Calculated properties

| crystal | space group | case | method | remark | result |
|---|---|---|---|---|---|
| non-crystalline SiO₂ with 4.1 surface OH groups per square nanometer | - | (1,3-cyclohexadiene)(p-cymene)ruthenium adsorbed on a full inhibitor layer of acetic acid (bound by AcOH + OH* → C2H3O2* + H2O; 3.4 per nm²), less one molecule per cell,, 1.45 nm² cell, gas at 10 Pa | transition-state theory on optB88-vdW//r2SCAN+rVV10 | not checked against measurements; one patch of a glass that a learned potential made; the slab has a lower form; with estimated vibrations | log10 of the equilibrium site occupancy (fraction of sites) by the intact molecule at 250 °C, neglecting reactions -4.3 |
| the gas-phase reaction Ru(chd)(CO)2 + B(OH)(OSiH3)2 → RuH(OB(OSiH3)2)(chd)(CO)2 | - | second reactant: a molecular model of boron's hydroxyl; surface modeled: silica; chd: 1,3-cyclohexadiene | PW6B95-D3(BJ)//ωB97X-D3(BJ) | not checked against measurements | enthalpic barrier at 298 K from infinitely separated reactants along the singlet reaction path 84.3 kJ mol⁻¹ |
| ligand redistribution Ni(CH₂CHCH₂)₂(g) + AlH₃(g) → NiH(CH₂CHCH₂)(g) + AlH₂(CH₂CHCH₂)(g) | - | - | PW6B95-D3(BJ)//ωB97X-D3(BJ) | not checked against measurements | enthalpy change of the reaction at 298 K 111.2 kJ mol⁻¹ |
| rhodium aluminide | Pm-3m | freestanding (110) thin film (t = 4 nm), 19 atomic layers, 300 K, current along [001] | RPBE on rescaled r2SCAN geometries | not checked against measurements | ballistic conductance per unit width 25.5 G₀/nm; ballistic conductance per unit area 0.487 ×10¹⁵ S/m²; Sharvin conductance per unit area relative to the bulk value 1.02; conductivity normalised by its bulk value at the same constant τ 0.880 |
| AlMe2(OiPr) adsorbed on Si0.5Ge0.5(100)-(2×1), with one Cl on each dimer atom | - | coverage 0.82 per nm², intact | r2SCAN+rVV10 | one random arrangement of the alloy; at best metastable, as a reacted form is lower in r2SCAN+rVV10 | total Bader charge summed over the adsorbate atoms, net of nuclear charge 0.02 e; vacuum energy level shift on adsorption 0.21 eV |
| WOI(ads) → WI(ads) + O(ads) on Si-terminated tetragonal WSi₂(112) | - | - | harmonic transition-state theory on RPBE//rev-vdW-DF2 | the saddle has no imaginary mode on a rigid slab; the barrier may be too low, as DFT didn't follow the whole path | log10 kf(200 °C) in s⁻¹ -0.1; log10 kf(300 °C) in s⁻¹ 2.1; log10 kf(400 °C) in s⁻¹ 3.7 |
| otherwise bare Al₀.₅Ga₀.₅N(10-10) | - | reaction H* + H* → H2(g) (recombinative desorption) at two bonded surface atoms (Ga-H and N-H), 1.27 nm² cell | ωB97M-V//r2SCAN+rVV10 | r2SCAN+rVV10 missed its lab check on barriers; one random arrangement of the alloy | Ea 2.64 eV; reverse reaction barrier relative to the adsorbed product state 0.84 eV |
| monoclinic hafnium oxide | - | fluorine–nitrogen defect pair (F_O–N_O), charge -1, spin 1/2, on the O site with 4 Hf at a mean 2.20 Å and the O site with 3 Hf at a mean 2.08 Å, about C1 symmetry, nucleus: Hf with 7 O at 2.05 to 2.26 Å, 5.65 Å from the atom with the most spin | PBEsol on HSE06 geometries | - | Voronoi atomic spin population ρ 0.016 electrons |
| P63mc 4H-SiC with 2.08% Bi occupancy of the C sublattice (1.0×10²¹ cm⁻³) | - | periodic array of neutral dopants, site beside 4 Si (hexagonal), at the undoped r2SCAN lattice, site symmetry 3m, no spin-orbit coupling | LAK on r2SCAN geometries | not checked against measurements; another form is close in energy, and other methods may prefer it; its carriers are neither clearly free nor bound; the valence band edge is ill-defined | calculated mean energy of the Bi p level in the gap (above the valence band edge) 0.27 eV; calculated bottom of the Bi p level in the gap (above the valence band edge) 0.04 eV; calculated top of the Bi p level in the gap (above the valence band edge) 0.47 eV; occupation of the in-gap Bi p state 100 %; share on Bi of the Bi p level in the gap 28 % |
| low-density amorphous InGaZnO₄ (5.53 g/cm³) | - | O atom (neighbours Zn at 2.02 Å (which has 4 O), In at 2.15 Å (6 O), In at 2.24 Å (6 O), In at 2.31 Å (5 O); 3.21 Å from the defect) at an O vacancy (charge +1; the missing O was bonded to 2 In and 1 Zn; nearest metals In at 2.1 Å, In at 2.1 Å, Zn at 2.7 Å, Zn at 3.6 Å and Zn at 3.7 Å) | LAK on r2SCAN geometries | a learned potential made the glass; it may ionize in a larger cell; this form is never the stable one in HSE06 | s-channel spin population in the atom's projector augmented-wave sphere 0.005 electrons; atomic p spin population (PAW sphere) 0.034 electrons |
| N diffusion toward the bulk at the Mo(111) surface | - | 1.9 N atoms/nm², from its most stable site up to 2.15 Å deep to that 2.15 to 4.3 Å deep | rev-vdW-DF2 + harmonic transition-state theory | - | log₁₀(k/s⁻¹) at 200 °C 0.8; log₁₀(k/s⁻¹) at 300 °C 2.9; log₁₀(k/s⁻¹) at 400 °C 4.4 |
| amorphous indium zinc oxide (In:Zn = 1:1 in atomic ratio) with interstitial fluorine | - | at a site where it rests at charge -1 as a fluoride ion, with F bonded to Zn at 2.06 Å, In at 2.40 Å, In at 2.46 Å, Fermi level at the conduction band minimum, against ½F2 | HISS | a learned potential made the glass; not checked against measurements; one site in one model | energy of formation for charge state -1 -3.42 eV |
| gaseous SiH(NCO) | - | name: hydrido(isocyanato)silicon | binary-encounter-Bethe (BEB) theory on Hartree-Fock orbitals with an ωB97M-V threshold | not checked against measurements | total EI cross section (10 eV) 0.188 Å²; total EI cross section (12 eV) 0.632 Å²; total EI cross section (15 eV) 1.41 Å²; total EI cross section (20 eV) 2.93 Å²; total EI cross section (30 eV) 5.31 Å²; total EI cross section (50 eV) 7.23 Å² |
| ruthenium | P6₃/mmc | substitutional cobalt | RPBE on r2SCAN geometries | - | magnetic moment on the Co atom 0.54 μB |
| second transition state in the aqueous oxidation of the Si-Si bond of Si(OH)-Si under the dimer of a nine-atom cage cut from Si(100) and capped with H (a cluster model of silicon) by HO2⁻ | - | 3 further explicit waters, etchant at 1 mol/L, multistep oxidation; at this point: Si-O forms, Si-Si breaks, O-O breaks and H transfer | ωB97M-V/SMD//B3LYP-D4 | - | WBI(Si–Si_leaving) 0.62; IAO charge on the central Si atom 0.84 e; IAO charge on the leaving Si 0.09 e |
| amorphous In-Ga-Zn oxide (In:Ga:Zn = 5:1:6) | - | In atom (bonded to 5 O at 2.04 to 2.27 Å), defect-free, quenched sample 1 | r2SCAN | such values missed their lab check, which had only other elements; a learned potential made the glass | ¹¹⁵In NQCC (C_Q) -113 MHz; quadrupole asymmetry parameter η 0.10 |